gaseous ZrCp(NMe2)2⁺, singlet, cation of: (cyclopentadienyl)bis(dimethylamido)zirconium by ωB97X-D3(BJ) → N-Zr-N bond angle 111 deg